Calculated properties

crystal, case, theory, bond length d(N-H) [Å], bond length d(N-C) [Å], N–Zr(surf) bond length [Å], H···acceptor distance of the hydrogen bond donated to O [Å], height above the topmost non-hydrogen atom of the adsorbate-free surface [Å]
clean m-ZrO₂(-111), "N atom (bonded to 2 H and C, and to Zr of the surface; donating an H bond to O) of intact adsorbed aniline, surface coverage 0.75 nm⁻²", r2SCAN+rVV10, 1.02, 1.43, 2.48, 2.20, 1.2